| crystal | symmetry | case | functional | remark | result |
|---|---|---|---|---|---|
| tetragonal ordered Ga0.5Al0.5Sb | No. 115 | Ta_Al center, alloy with an ordered atomic arrangement | DD-RSH-CAM | spin-orbit coupling matters here, and is left out; less sure for a partly filled d or f shell | transition level above valence band (+1/0) 0.19 eV; transition level below conduction band (+1/0) 0.97 eV |
| an extra Rh atom in amorphous Y2Si2O7 | - | mean over cells' lowest sites | HSE06 on r2SCAN geometries | not checked against measurements; a learned potential made the glass | transition level above valence band (+3/+2) 1.64 eV; transition level above valence band (+2/+1) 2.71 eV; transition level above valence band (+1/-1) 3.83 eV |
| CaF2 | Fm-3m | interstitial Pt | G0W0 from r2SCAN + r2SCAN relaxation energies | a lower state may be missing; spin-orbit coupling matters here, and is left out; less sure for a partly filled d or f shell; the host's gap may be too narrow; not converged with the cell's size; not checked against measurements | transition level above valence band (+1/0) 6.11 eV; transition level above valence band (0/-2) 7.86 eV |
| Re_In in free-standing monolayer InSe | - | - | HSE06 | such values missed their lab check | transition level above valence band (+1/0) 0.79 eV; transition level below conduction band (+1/0) 1.48 eV; transition level relative to the vacuum level (+1/0) -5.65 eV; transition level above valence band (0/-1) 2.01 eV; transition level below conduction band (0/-1) 0.26 eV; transition level relative to the vacuum level (0/-1) -4.42 eV |